Simulation summary

According to GGA-PBEsol, the (110) facet of Ni2Si4Zr3 (No. 12) (10.8 Å thick film) has a calculated energy band gap of 0.00 eV.
According to HSE, the (10-10) surface of Sc2SiSe (R-3m) (10.9 Å film) has a calculated energy band gap of 0.00 eV.
According to HISS, the (001) facet of Al3LaO6 (No. 15) (10.9 Å thick film) has a calculated energy band gap of 5.83 eV.
According to r²SCAN, the (010) facet of S3Sr (No. 41) (4.0 Å thick film) has a calculated energy band gap of 1.85 eV.
According to HSE, the (100) surface of Zr3W3N4 (C2) (3.9 Å film) has a calculated energy band gap of 0.00 eV.
At the OFR2 level, NaO2Ru (No. 58) shows a calculated energy band gap of 0.00 eV.
At the r²SCAN level, the (110) surface of Na5H4F (C2/m) (9.5 Å film) shows a calculated energy band gap of 3.35 eV.
According to M06-SX, ordered CoSi0.75Ge0.25 (No. 8) has a calculated energy band gap of 0.00 eV.
According to HSE12, the (110) surface of Sr2AgZn (P4/mmm) (10.9 Å film) has a calculated energy band gap of 0.00 eV.
At the AM05 level, Ca3In4N4Zn (No. 107) shows a calculated energy band gap of 0.00 eV.
According to HSE12s, the (001) facet of O6Si2V (No. 15) (7.5 Å thick film) (remark: doubtful: the run may have ended in a false, metastable or unconverged electronic or spin state) has a calculated energy band gap of 0.00 eV.
According to HSE, the (0001) facet of GaIn8Sn6 (No. 148) (12.7 Å thick film) has a calculated energy band gap of 0.00 eV.
According to mBEEF, the (11-20) facet of CaRhSb2 (No. 160) (4.3 Å thick film) has a calculated energy band gap of 0.00 eV.
At the r²SCAN level, BeS2Zn (No. 31) shows a calculated energy band gap of 3.30 eV.
According to GGA-PBEsol, CoCu2O2S2Sr2 (No. 139) has a calculated energy band gap of 0.00 eV.
At the SCAN+rVV10 level, the (001) facet of GeN2Sr (No. 14) (13.1 Å thick film) shows a calculated energy band gap of 1.80 eV.